| Compound | Space group | Case | Theory | Remark | Result |
|---|---|---|---|---|---|
| elementary step Hf(NH₂)I* + H* → Hf(NH₂)* + HI* on Hf/N-terminated HfN(100) | - | - | optB88-vdW//rev-vdW-DF2 | the same calculation in rev-vdW-DF2 missed its lab check; the program warned about an electronic state; close to its periodic image, so may depend on the cell's size; freeing the products takes more than this barrier; probably too high; only an estimate, as no saddle converged; a reactant or product has no intact minimum | ΔE‡ from the separately adsorbed reactants 2.81 eV |
| surface dissociation step NCCN(ad) → 2 CN(ad) on molybdenum(110) | - | - | optB88-vdW//rev-vdW-DF2 | the same calculation in rev-vdW-DF2 missed its lab check | E_TS − E_IS, with the adsorbed reactant as initial state 0.40 eV |
| the reactant complex of the gas-phase oxygen transfer Co(CO)3 + N2O → CoO(CO)3 + N2 | - | doublet | ωB97M-V//ωB97X-D3(BJ) | not checked against measurements; spin-contaminated | 298 K enthalpy referenced to the isolated reactants -17.4 kJ mol⁻¹ |
| gaseous tris(acetylacetonato)cobalt (Co(acac)3) | - | C atom (bonded to H and 2 C; one of 3 alike), in the isolated-molecule limit | r2SCAN on r2SCAN+rVV10 geometries | - | ground-state QTAIM charge of C 0.03 e; final-state Bader charge of C, including the core-hole charge -1.28 e |
| clean Si(001)-2×1 | - | reaction SiH3CH3(g) → SiH2CH3* + H* (dissociative adsorption) at facing atoms of two dimer rows (bare Si and bare Si), 2.36 nm² cell | r2SCAN+rVV10 | - | difference in zero-point energy between the transition state and the adsorbed state 0.00 eV; zero-point vibrational energy (ZPVE) correction to the TS energy, relative to the separated reactants 0.03 eV; ZPE contribution to the adsorption energy of the precursor state before reaction 0.03 eV |
| reaction Rh(cod)(Cp)* → Rh(cyclo[CH2CH2CHCHCH2CHCHCH])(Cp)* + H* on Rh(111) precovered with 5.1 O per nm² | - | 1.57 nm² cell, cod: 1,5-cyclooctadiene | rev-vdW-DF2 | this method missed its lab check on clean surfaces' barriers | E_TS − E_IS, with the adsorbed reactant as initial state 0.68 eV; transition-state destabilization relative to the clean surface, both energies referenced to the gas (positive = less stable) -0.07 eV |
| the gas-phase dissociative ionization e⁻ + Zr(OtBu)4 → Zr(OtBu)3⁺ + OtBu + 2 e⁻ | - | - | r2SCAN-D4//ωB97X-D3(BJ) | not checked against measurements | thermochemical threshold at 0 K 10.30 eV |
| gaseous CH2=C=O | - | name: ketene | r2SCAN-D4//ωB97X-D3(BJ) | - | adiabatic ionization energy (AIE) 9.46 eV |
| electron-induced dipolar dissociation of gaseous HfO(OH)₂ into O⁻ and Hf(OH)₂⁺ | - | - | r2SCAN-D4//ωB97X-D3(BJ) | not checked against measurements | thermochemical threshold at 0 K 12.04 eV |
| NH₂-terminated α-cristobalite SiO₂(101) (4.9 NH₂/nm²) | - | band of the N-H stretch of NH2 bonded to Hf and Si (the higher in wavenumber of 2 such; one mode per cell) at the reacting site after the step N-H* + HfCl4 → N-HfCl3* + HCl, 1.6 nm² supercell | HSE06-D3(BJ) | one of several forms of this termination; the product may have lower forms | average interatomic distance in the bonds that stretch 1.014 angstrom |
| low-density amorphous InGaZnO₄ (5.24 g/cm³) | - | Ga atom (neighbours O at 1.75, 1.77 and 1.79 Å; nearest metal Zn at 3.19 Å; 2.48 Å from the defect) at an O vacancy (charge +2; the missing O was bonded to 2 In and 1 Ga; nearest metals In at 2.4 Å, Ga at 2.5 Å, In at 2.6 Å, Ga at 3.2 Å and In at 3.4 Å) | DFT-r2SCAN | not checked against measurements; a learned potential made the glass; without the cell's charged background, about 0.2 eV higher per unit of positive charge; with the core hole its sign may differ | ΔE_B(Ga 1s, initial state) with respect to the pristine-film Ga average 1.61 eV; initial-state Ga 1s core-level shift (CLS) from the same atom's binding energy in the pristine structure 1.80 eV |
| CH₃O on a tetragonal MoSi₂(110) surface terminated by both Mo and Si atoms | - | - | rev-vdW-DF2 | - | adsorbate net charge from Bader charge analysis -0.49 e; adsorption-induced work function change at a coverage of one adsorbate per 1.25 nm² -0.17 eV; highest adsorbate normal-mode frequency (harmonic approximation) 2968 cm⁻¹ |
| loss of one H atom from adsorbed CH₃C(CH)CH₃ to the Ir(111) surface, leaving CH₃C(C)CH₃* and H* | - | - | harmonic transition-state theory on r2SCAN+rVV10//rev-vdW-DF2 | the same calculation in rev-vdW-DF2 missed its lab check on barriers | log10 of the forward rate constant in s⁻¹ at 200 °C 13.0; log10 of the forward rate constant in s⁻¹ at 300 °C 13.1; log10 of the forward rate constant in s⁻¹ at 400 °C 13.1; log10 of the reverse rate constant in s⁻¹ at 300 °C, per site at unit coverages 5.3 |
| rutile SnO₂ | - | Mg_Sn, charge -1, spin 1/2, about Cs symmetry, nucleus: Mg with 6 O at 2.02 to 2.20 Å, part of the defect, 2.2 Å from the atom with the most spin | DFT-HSE06 | the isotropic part lacks core polarization | magnesium-25 hyperfine interaction along the principal axis of weakest coupling 1.02 MHz; ²⁵Mg principal hyperfine coupling constant of intermediate magnitude 1.77 MHz; ²⁵Mg principal hyperfine coupling constant of largest magnitude 1.79 MHz |
| ion-pair production in the gas phase (e + AgCl(PH₃) → PH₃⁺ + AgCl⁻ + e) | - | - | B2GP-PLYP-D3(BJ)//ωB97X-D3(BJ) | not checked against measurements | thermochemical threshold at 0 K 9.58 eV |
| an isolated pair of neutral Ru and Lu atoms | - | lowest electronic state found, relative to the separate atoms | scalar-relativistic CCSD(T) | not checked against measurements; less sure, as one determinant describes the pair poorly | interaction potential at an internuclear distance of 1.5 Å 12.17 eV; interaction potential at an internuclear distance of 1.6 Å 5.267 eV; interaction potential at an internuclear distance of 1.8 Å -0.945 eV |
| O-precovered Ru(0001) (0.25 ML, hcp sites, 2×2) | - | Co atom (bonded to 10 C) of intact adsorbed CoCp2, coverage 0.99 × 10¹⁴ cm⁻² | r2SCAN ΔSCF on r2SCAN+rVV10 geometries | not checked against measurements; less sure for a transition metal in a compound | core-level Co 2p3/2 binding-energy shift (relative to Co bonded to 7 C in gaseous CoCp(CO)2, after adding the adsorbate-free surface's work function) -1.74 eV; initial-state part of the Co 2p3/2 shift (relative to Co bonded to 7 C in gaseous CoCp(CO)2, after adding the adsorbate-free surface's work function) 1.74 eV; final-state (screening) part of the Co 2p3/2 shift (relative to Co bonded to 7 C in gaseous CoCp(CO)2, after adding the adsorbate-free surface's work function) -3.48 eV |
| a-InGaZnO (In:Ga:Zn = 3:1:1) | - | In atom (with a share of the trapped electrons; neighbours O at 2.12, 2.17, 2.19, 2.36 and 2.41 Å; nearest metal In at 3.04 Å; 3.37 Å from the defect) at interstitial H (charge -1; as a hydroxyl; nearest metals In at 2.5 Å, In at 2.6 Å, In at 2.7 Å, Zn at 2.8 Å and In at 2.8 Å) | HSE06 ΔSCF on r2SCAN geometries | not checked against measurements; a learned potential made the glass; metals trap two of the electrons, and in HSE06 such forms are almost never as stable as charge +1; includes a lasting rearrangement of the glass; without the cell's charged background, about 0.2 eV higher per unit of positive charge | In 3d BE shift vs. mean In BE of the defect-free film -0.05 eV |
| Co(iPr-amd)2 adsorbed on Al/Co-terminated CoAl(110) | - | iPr-amd: N,N'-diisopropylacetamidinate | rev-vdW-DF2 | the program warned about an electronic state | ΔZPE of adsorption -0.06 eV; adsorbate net charge from Bader charge analysis -0.87 e; adsorption-induced work function change at a coverage of one adsorbate per 1.6 nm² -1.34 eV; highest adsorbate normal-mode frequency (harmonic approximation) 3023 cm⁻¹ |
| amorphous In-Zn-O with In:Zn = 1:1 | - | In atom (bonded to 5 O and 1 H; to 5 O without the defect; 2.04 Å from the defect) at interstitial H (charge -1; as H on metal; nearest metals In at 1.8 Å, In at 2.0 Å, In at 2.9 Å, In at 2.9 Å and In at 3.0 Å) | LAK on r2SCAN geometries | such values missed their lab check, which had only other elements; a learned potential made the glass; usually not the lowest form at this charge | ¹¹⁵In nuclear quadrupole coupling constant (C_Q) 166 MHz |
| hydrogenated amorphous silicon-carbon alloy (a-SiC:H) with 42 at.% H (model composition Si₄₀C₄₄H₆₀) | - | reaction Si-H + HF → Si-F + H2 of one molecule with one Si-H bond, one bond (r = 1.49 Å) selected for low E_TS, attacked Si with r(Si–H) = 1.49 Å and r(Si–C) = 1.86/1.90/1.92 Å, leaving H CN = 1 (Si) | r2SCAN+rVV10 | barely checked against measurements; the glass is a bond-switching model; probably about 0.2 eV too low, to judge by coupled cluster on molecules | relative TS energy ΔE_TS (w.r.t. the gas-phase reactant and guest-free glass) 0.76 eV; activation energy E_a from the lowest-energy pre-reaction state at the bond 1.18 eV |
| amorphous In-Ga-Zn oxide (In:Ga:Zn = 3:1:2) | - | O atom (bonded to 2 In and 1 Ga; 3.04 Å from the defect) at an O vacancy holding two H (charge +2; as one H on metal and a hydroxyl; the missing O was bonded to 4 In; nearest metals In at 2.0 Å, In at 2.2 Å, In at 2.3 Å, In at 2.5 Å and Ga at 3.5 Å) | HSE06 on r2SCAN geometries | such values missed their lab check; a learned potential made the glass; includes a lasting rearrangement of the glass | ¹⁷O quadrupole coupling constant (C_Q) 4.69 MHz |
| α-Al2O3 | R-3c | interstitial H, net spin 1 μB at charge 0 and 0 μB at charge -1 | DFT-r2SCAN | one charge is never the lowest (negative U); such values missed their lab check | reorganisation energy λ for q = 0, starting at the q = -1 equilibrium geometry 2.38 eV; dimensionless Huang–Rhys coupling constant S for the defect relaxing in charge state 0 from its charge -1 geometry 41; effective phonon energy ħΩ in charge state 0, along the 0/-1 configuration coordinate 53 meV; reorganisation energy λ for q = -1, starting at the q = 0 equilibrium geometry 2.36 eV; dimensionless Huang–Rhys coupling constant S for the defect relaxing in charge state -1 from its charge 0 geometry 40; effective phonon energy ħΩ in charge state -1, along the 0/-1 configuration coordinate 55 meV |
| Rh(acac)3 adsorbed on Al/Rh-terminated RhAl(110) | - | acac: acetylacetonate | rev-vdW-DF2 | this method missed its lab check | energy of adsorption (negative = exothermic) -1.08 eV; formation energy relative to Rh(s), CH₄(g), H₂O(g) and H₂(g) 15.64 eV |
| tetragonal Mo₂N | I4₁/amd | random substitution of molybdenum by aluminum, 5% of Mo sites, equivalent to 3.1 per 100 total lattice sites | r2SCAN on PBEsol geometries | the perfect host distorts too; even the perfect host changes shape in PBEsol, so it may not keep this structure | approximate Mo share of the projected DOS at the Fermi level 94 %; approximate N share of the projected DOS at the Fermi level 6 %; approximate Al share of the projected DOS at the Fermi level 0.0 % |
| atomic P adsorbate on the Al₃Ti(110) surface with Al termination | - | - | rev-vdW-DF2 | - | adsorbate net charge from Bader charge analysis -1.64 e; adsorption-induced work function change at a coverage of one adsorbate per 1.4 nm² 0.15 eV; highest adsorbate normal-mode frequency (harmonic approximation) 301 cm⁻¹ |
| isolated neutral Li–Mn atom pair | - | lowest electronic state found, unrestricted calculation | scalar-relativistic MP2 | unlike r2SCAN's | net number of unpaired spins at a separation of 0.45 Å 2; net number of unpaired spins at a separation of 0.5 Å 2; net number of unpaired spins at a separation of 0.6 Å 2; net number of unpaired spins at a separation of 0.7 Å 2; net number of unpaired spins at a separation of 0.8 Å 2; net number of unpaired spins at a separation of 0.9 Å 2 |
| the gas-phase silylation WF6 + Si2H6 → W(SiH3)F5 + SiH3F | - | - | ωB97X-D3(BJ) | - | internuclear separation of the reacting W–F bond in the first reactant 1.84 angstrom; W–F Mayer bond order in the first reactant (reacting bond) 1.09; q(W) (Hirshfeld, reactant 1) 0.99 e; reactive silicon–silicon bond length in the second reactant 2.33 angstrom; Mayer bond order (MBO) of the second reactant's reacting Si–Si bond 0.95; q(Si) (Hirshfeld, reacting atom of reactant 2) 0.2 e |
| vacancy of W in free-standing monolayer WS2 (2H) under 2% biaxial compression | - | - | dielectric-dependent range-separated hybrid r2SCAN | such values missed their lab check | charge-state transition level (+1/0) referenced to the VBM 0.32 eV; charge-state transition level (+1/0) under the CBM 2.80 eV; (+1/0) charge transition level relative to the vacuum level -6.04 eV; charge-state transition level (0/-1) referenced to the VBM 1.65 eV; charge-state transition level (0/-1) under the CBM 1.47 eV; (0/-1) charge transition level relative to the vacuum level -4.71 eV |
| the gas-phase dissociation GaMe2(SMe) → GaMe(SMe) + CH3 | - | - | r2SCAN-D4//ωB97X-D3(BJ) | not checked against measurements | bond cleavage energy at 0 K 2.92 eV |
| Si₃N₄(0001) (β phase) covered by NH₂ at 6.0 per nm² and NH at 6.0 per nm² | - | etch step (*N)2(*NH)Si(NH2) + HF(g) → (*N)(*NH)SiF(NH2) + *NH (HF breaking the Si-N back bond (to *N), with a neighbouring group of the surface as the proton's relay), surface unit cell of 1.50 nm² | HSE06-D3(BJ)//r2SCAN+rVV10 | not checked against measurements | adsorption energy of the reactant in the initial state, negative when bound -0.71 eV |
| a-HfO₂ (6.7 OH/nm²) | - | reaction O-H* + Ru(EtCp)2 → O-Ru(EtCp)* + EtCpH (Ru(EtCp)2 = bis(ethylcyclopentadienyl)ruthenium) at a full inhibitor layer of (dimethylamino)trimethylsilane (bound by SiMe3(NMe2) + H* → SiC3H9* + C2H7N; 2.5 per nm²), less one molecule per cell,, lateral cell area 1.19 nm², under 10 Pa of gas | transition-state theory on r2SCAN+rVV10 | not checked against measurements; from a constrained structure, not a true saddle; one patch of a glass that a learned potential made; with estimated vibrations | Arrhenius activation energy E_a with the adsorbed state as initial state, T = 250 °C 2.36 eV; log10 of the pre-exponential factor for the reaction from the adsorbed state in s⁻¹ at 250 °C 12.5; base-10 logarithm of the unimolecular rate constant from the adsorbed state in s⁻¹ at 250 °C -10.2; log10(k_−1/s⁻¹) for the reverse step at 250 °C 8.3; log10 of the reactive sticking probability at 250 °C -19.4 |